Computed values

Q: What does LAK give for the La_Ti substitution in amorphous HfO₂ and amorphous SiO₂ stacked between TiN(001) electrodes with 1.7 more O atoms per nm² (0.6 Å from the electrode's outer plane at interface 1 (with the amorphous HfO2), at a site bonded to 5 N + 1 O, 8.6×10¹³ per cm²) (remark: one site in one model; not checked against measurements)?
A: The formation energy at the electrode's Fermi level (against double hcp La and hcp Ti) is 3.32 eV.